Task: estimate the r2SCAN result for Ru dissolved interstitially in a-Si:H with 10% H (q = 0, ensemble mean over amorphous models, lowest-energy site in each) (remark: a learned potential made the glass).
Answer: net spin moment 0 μB

Q: What does TASK give for an O vacancy with 2 N in place of 2 O beside it near the interface of amorphous Al2O3 on amorphous InGaZnO4 (0.7 Å into the amorphous InGaZnO4 from interface 2) (remark: one site in one model; the defect moves or rebonds away from this site; includes a wider rearrangement of the stack; an unsure charge correction; the same calculation in HSE06 missed its lab check)?
A: The transition level above valence band of amorphous InGaZnO4 (+4/+1) is 1.13 eV and the transition level above valence band of amorphous InGaZnO4 (+4/0) is 1.18 eV.

Q: What does ωB97M-V/SMD//B3LYP-D4 with 12 explicit outer waters give for the loss of H⁺ from the neutral complex [VO(OH)₃] to give [VO₂(OH)₂]⁻ in water (remark: this method missed its lab check; the method's mean absolute error on like measurements is 1.6 log units)?
A: The pKa at 25 °C is 2.2 and the standard Gibbs energy of reaction at 25 °C is 12.5 kJ/mol.

Q: What does rev-vdW-DF2//r2SCAN+rVV10 give for a neutral P atom on Si's site in H-covered Si(001)-2×1, strained by +3.0% in its plane (lateral cell area of 2.51 nm²) (remark: r2SCAN+rVV10 missed its lab check)?
A: The segregation energy from the ninth atomic layer to the top atomic layer (negative if favourable) is 0.03 eV, the segregation energy from the ninth atomic layer to the second atomic layer (negative if favourable) is -0.09 eV, the segregation energy from the ninth atomic layer to the third atomic layer (between the dimer rows) (negative if favourable) is 0.23 eV, the segregation energy from the ninth atomic layer to the third atomic layer (under a dimer row) (negative if favourable) is -0.23 eV, the segregation energy from the ninth atomic layer to the fourth atomic layer (between the dimer rows) (negative if favourable) is 0.12 eV and the segregation energy from the ninth atomic layer to the fourth atomic layer (under a dimer row) (negative if favourable) is -0.15 eV.

Q: What does PBEsol at r2SCAN's lattice give for the hydrogen-chlorine pair (Hᵢ–Cl_O) in monoclinic zirconium oxide (C1-symmetric defect at the 3-fold O site, q = 0)?
A: The bond length H-Zr (the shortest at the defect, 72-site cell, one k-point) is 1.967 Å.

Q: What does r2SCAN+rVV10 give for a surface Al atom (bonded to 6 Ni and 4 Al, and to O of the adsorbate; 0.1 Å above the adsorbate-free surface's top heavy atom; one of 2 alike) beside intact adsorbed O3 on pristine NiAl (110) facet (surface coverage 1.08 nm⁻²) (remark: at best metastable, as a reacted form is lower)?
A: The shortest bond length Al-Ni is 2.46 Å, the longest bond length Al-Ni is 2.65 Å, the shortest bond length Al-Al is 2.88 Å, the longest bond length Al-Al is 2.99 Å and the bond length Al-O (to the adsorbate) is 1.87 Å.

Task: estimate the r2SCAN-D4//ωB97X-D3(BJ) result for the gas-phase ion-pair dissociation e⁻ + WSF → WS⁺ + F⁻ + e⁻ (remark: not checked against measurements).
Answer: thermochemical threshold energy at 0 K 10.34 eV

Q: What does PBE0-D3(BJ)//ωB97X-D3(BJ) give for the gas-phase dissociative electron attachment e⁻ + GeMe(OMe) → Ge(OMe) + CH3⁻ (remark: not checked against measurements)?
A: The thermochemical threshold energy at 0 K is 2.81 eV.

Task: estimate the r2SCAN+rVV10 result for the reaction Si2H6(g) → Si2H5* + H* (dissociative adsorption) at the two atoms of one dimer (bare Si and bare Si) on clean Si(001)-(2×1) with one Ga substituted at the closest like top-layer site that is not bonded to the reaction site (lateral cell area of 2.36 nm²).
Answer: zero-point correction to the activation barrier (from the adsorbed state) -0.02 eV, zero-point correction to the transition-state energy (relative to the separated reactants) 0.00 eV, zero-point correction to the adsorption energy before reaction 0.02 eV and zero-point correction to the reaction energy (from the separated reactants to the product) 0.04 eV

Task: estimate the HSE06 result for V_O near the m-HfO₂(001)/a-SiO₂ interface (1.7 Å from interface 2 on the m-HfO₂ side, 3-fold Hf-coordinated site) (remark: one site in one model; this method missed its lab check).
Answer: vertical level above valence band of monoclinic HfO2 (charge +1 to 0) 5.24 eV, relaxation energy after the vertical transition (charge +1 to 0) 1.10 eV, vertical level above valence band of monoclinic HfO2 (charge 0 to +1) 2.99 eV, relaxation energy after the vertical transition (charge 0 to +1) 1.15 eV and mass-weighted displacement ΔQ between the charge states (+1/0) 3.6 amu^½ Å

Task: estimate the r2SCAN-D4//ωB97X-D3(BJ) result for the gas-phase DEA reaction ZnFCl + e⁻ → ZnF + Cl⁻ (remark: not checked against measurements).
Answer: thermochemical threshold energy at 0 K 0.78 eV

Q: What does transition-state theory on rev-vdW-DF2//r2SCAN+rVV10 give for the reaction HfCl4 → HfCl3* + Cl* at a full inhibitor layer of aniline (bound by aniline → C6H6N* + ½ H2; 2.6 per nm²) on bare molybdenum(110) (A = 1.54 nm², P = 10 Pa) (remark: not checked against measurements; an unconfirmed saddle; the inhibitors move aside, over an unknown barrier; the product can fall back, so it assumes a further step that takes 1 s; with estimated vibrations)?
A: The log10 of the net rate per site in s⁻¹, ignoring competing reactions (150 °C) is -10.4, the log10 of the net rate per site in s⁻¹, ignoring competing reactions (250 °C) is -11.0 and the log10 of the net rate per site in s⁻¹, ignoring competing reactions (350 °C) is -11.3.

Task: estimate the r2SCAN result for an In atom (bonded to 7 O; to 6 O without the defect; 3.91 Å from the defect) at an O vacancy holding one H (charge -1; as H on metal; the missing O was bonded to 3 In and 1 Zn; nearest metals In at 1.7 Å, Zn at 2.1 Å, In at 2.5 Å, In at 2.6 Å and In at 3.4 Å) in non-crystalline In–Ga–Zn oxide with [In]:[Ga]:[Zn] = 5:1:3 (remark: such values missed their lab check, which had only other elements; a learned potential made the glass; it may ionize in a larger cell; metals trap two of the electrons, and in HSE06 such forms are almost never as stable as charge +1).
Answer: quadrupole coupling C_Q of ¹¹⁵In 149 MHz and field-gradient asymmetry η 0.12

Task: estimate the RPBE//rev-vdW-DF2 result for cyclo[CH2CH2CH2CH2CH2CH2CHCH] adsorbed on Si-terminated IrSi(011) (axes b < a < c) (remark: the same calculation in rev-vdW-DF2 missed its lab check).
Answer: adsorption energy (negative if bound) -0.11 eV and formation energy (against CH4(g) and H2(g)) 7.96 eV

Task: estimate the r2SCAN result for (Al, W) co-doped monoclinic ZrO₂ (P21/c) with 6.25% Al and 3.12% W on the cation sites (zero stress, one Zr₂₉Al₂WO₆₄ special quasirandom structure (SQS)).
Answer: mean static permittivity (at fixed strain) 20.4, lowest principal static permittivity (at fixed strain) 16.7, middle principal static permittivity (at fixed strain) 21.1 and highest principal static permittivity (at fixed strain) 23.4

Task: estimate the scalar-relativistic r2SCAN result for an isolated pair of neutral Ti and Mo atoms (lowest electronic state found, spin-unrestricted).
Answer: net number of unpaired spins (0.6 Å apart) 0.00, net number of unpaired spins (0.7 Å apart) 0.00, net number of unpaired spins (0.8 Å apart) 0.00, net number of unpaired spins (0.9 Å apart) 0.00, net number of unpaired spins (1 Å apart) 0.00 and net number of unpaired spins (1.1 Å apart) 0.00

Task: estimate the scalar-relativistic PBE0 result for a pair of neutral Sr and Y atoms in vacuum (lowest-energy state found, with respect to the isolated atoms) (remark: not checked against measurements).
Answer: interaction energy (2.2 Å apart) 2.821 eV, interaction energy (2.4 Å apart) 1.494 eV, interaction energy (2.6 Å apart) 0.775 eV, interaction energy (2.8 Å apart) 0.209 eV and interaction energy (3 Å apart) -0.115 eV

Q: What does rev-vdW-DF2//r2SCAN+rVV10 give for the reaction SiH3* → SiH2* + H* (decomposition of an adsorbed fragment; the group's H moves to a surface Si atom that is two bonds from its site) at two neighbouring atoms of a step's edge (Si-SiH3 and bare Si) on otherwise hydrogen-covered (000-1) face of 4H-SiC with bilayer steps (lateral cell area of 2.62 nm²) (remark: not checked against measurements)?
A: The reaction energy is -0.06 eV.

Q: What does PBEsol give for tetragonal (P42/nmc) Hf0.5Zr0.5O2 with C on 6.25% of the cation sites (stress-free, one quasi-random Hf15Zr15C2O64 cell) (remark: not checked against measurements; the tetragonal cell is distorted, and is tetragonal only on average)?
A: The shortest edge of the pseudocubic cell is 5.076 Å, the middle edge of the pseudocubic cell is 5.082 Å and the longest edge of the pseudocubic cell is 5.174 Å.

Task: estimate the HSE06 ΔSCF on r2SCAN geometries result for an O atom (neighbours Ga at 1.83 Å (which has 4 O), Ga at 1.83 Å (4 O), Ga at 2.08 Å (5 O)) in a-Ga-Zn-O (cation ratio Ga:Zn = 1:2) (pristine, quenched model 1) (remark: not checked against measurements; a learned potential made the glass).
Answer: core-level O 1s binding-energy shift (relative to its element's mean in the defect-free film) 0.26 eV

Task: estimate the optB88-vdW//rev-vdW-DF2 result for SiF2I2 adsorbed on Si-terminated Mo3Si(110) (remark: the same calculation in rev-vdW-DF2 missed its lab check on binding energies; some starts fell apart, so it may be short-lived).
Answer: harmonic free energy of adsorption at 10 Pa (200 °C) -0.42 eV, harmonic free energy of adsorption at 10 Pa (300 °C) -0.16 eV and harmonic free energy of adsorption at 10 Pa (400 °C) 0.10 eV

Q: What does rev-vdW-DF2 give for PhEt adsorbed on Ru(10-11) (PhEt: ethylbenzene)?
A: The shortest bond from adsorbate C to surface Ru is 2.15 Å and the longest C-C bond length within the adsorbate is 1.52 Å.

Q: What does LDA on r2SCAN+rVV10 geometries give for a free-standing (101) film of 5 cation layers cut from tetragonal (P42/nmc) HfO2 (indexed on a 3.6 × 3.6 × 5.2 Å cell, with 3 H2O taken up on each face per 45 Å² cell) (remark: not checked against measurements; it may have no barrier to the lower form; only metastable)?
A: The energy relative to the bulk monoclinic (P21/c) phase and free H2O at 0 K is 53.3 meV per cation.

Task: estimate the transition-state theory on optB88-vdW//r2SCAN+rVV10 result for the reaction [C5H7O2]* + Mo(MeCp)(CO)2(NO) → [C5H7O2]Mo(MeCp)(CO)(NO)* + CO (Mo(MeCp)(CO)2(NO) = dicarbonyl(methylcyclopentadienyl)(nitrosyl)molybdenum) at a full inhibitor layer of acetylacetone (enol) (bound by Hacac → C5H7O2* + ½ H2; 2.7 per nm²) on bare tungsten(110) (A = 1.48 nm², P = 10 Pa) (remark: not checked against measurements; a spectator ligand has slipped on or left its metal; an unconfirmed saddle; with estimated vibrations).
Answer: log10 of the rate constant of the reaction from the adsorbed state in s⁻¹ (250 °C) -15.1

Task: estimate the HSE06 (partly with r2SCAN force constants) + T-matrix and Boltzmann transport result for a lithium atom occupying a magnesium lattice site (Li_Mg) in B1 magnesium monoxide ([defect] = 1×10²⁰ cm⁻³, q = -1, ignoring scattering from mobile carriers) (remark: the same calculation in r2SCAN missed its lab check on dopants that give free carriers; the defect's scattering is probably a little low).
Answer: mean phonon-defect scattering rate from the force-constant change alone (2 THz) 0.10 ns⁻¹, mean phonon-defect scattering rate from the force-constant change alone (3 THz) 0.96 ns⁻¹, mean phonon-defect scattering rate from the force-constant change alone (4 THz) 14 ns⁻¹, mean phonon-defect scattering rate from the force-constant change alone (6 THz) 50 ns⁻¹, mean phonon-defect scattering rate from the force-constant change alone (8 THz) 46 ns⁻¹ and mean phonon-defect scattering rate from the force-constant change alone (12 THz) 92 ns⁻¹

Task: estimate the r2SCAN result for substitutional Ru on the Al sublattice at the Σ7 (321)/[-111] STGB in CsCl-type RuAl (one antisite atom per 1.00 nm²) (remark: not checked against measurements; the host has moments that may be an artifact).
Answer: Rice-Wang change in the work of separation per antisite atom (negative if embrittling) (antisite atom left where the cleavage finds it) 0.35 eV, change in the work of separation per area (antisite atom left where the cleavage finds it) 0.06 J/m² and free-surface segregation energy from a substitutional site in bulk RuAl (negative if bound) (antisite atom left where the cleavage finds it) 0.05 eV

Task: estimate the PBEsol on r2SCAN+rVV10 geometries result for a free-standing (100) film of 6 cation layers cut from polar orthorhombic (Pca21) Hf0.5Zr0.5O2 (polar axis c, Hf and Zr in alternate planes, with 2 H2O taken up on each face per 26 Å² cell) (remark: not checked against measurements).
Answer: energy relative to the bulk monoclinic (P21/c) phase and free H2O at 0 K 18.5 meV per cation and energy of the crystal that it was cut from relative to the bulk monoclinic (P21/c) phase 55.2 meV per cation

Task: estimate the PBE0-D3(BJ)//ωB97X-D3(BJ) result for the gas-phase dissociative ionization e⁻ + RuEt(CO) → Ru(CO) + C2H5⁺ + 2 e⁻ (remark: not checked against measurements).
Answer: thermochemical threshold energy at 0 K 10.55 eV

Q: What does ωB97M-V//ωB97X-D3(BJ) give for dissociative electron attachment to gas-phase BCl₃(THF) yielding BCl₃⁻ and tetrahydrofuran (thf: tetrahydrofuran) (remark: not checked against measurements)?
A: The thermochemical threshold energy at 0 K is 0.37 eV.

Task: estimate the transition-state theory on r2SCAN+rVV10 result for the reaction [C8H10O2Si]H* + RuO4 → [C8H10O2Si]ORuO2(OH)* at a full inhibitor layer of trimethoxy(phenyl)silane (bound by SiPh(OMe)3 + H* → SiC8H11O2* + CH4O; 2.1 per nm²), less one molecule per cell, on a-SiO₂ with an OH site density of 4.1 sites/nm² (A = 1.45 nm², P = 10 Pa) (remark: not checked against measurements; a lower path may exist; one patch of a glass that a learned potential made; the reference layer relaxed to a lower form; the slab has a lower form; with estimated vibrations).
Answer: Arrhenius activation energy of the reaction from the adsorbed state (250 °C) 0.97 eV, log10 of the prefactor of the reaction from the adsorbed state in s⁻¹ (250 °C) 11.7, log10 of the rate constant of the reaction from the adsorbed state in s⁻¹ (250 °C) 2.4, log10 of the reverse rate constant in s⁻¹ (250 °C) -7.8 and log10 of the reaction probability per collision (250 °C) -8.4

Task: estimate the ωB97M-V//ωB97X-D3(BJ) result for the SiCl⁻ + F dissociation channel of isolated SiFCl⁻ (remark: not checked against measurements).
Answer: dissociation energy at 0 K 5.96 eV

Task: estimate the PBEsol with spin-orbit coupling result for an α-In2Se3-type monolayer of Ga2Se3 (at +2% biaxial strain, relaxed from a polar start, fourfold metal below and sixfold above) (remark: not checked against measurements).
Answer: valence band maximum relative to the vacuum above (at 0.33 of the way from Γ to M) -6.149 eV and conduction band minimum relative to the vacuum above (at Γ) -5.277 eV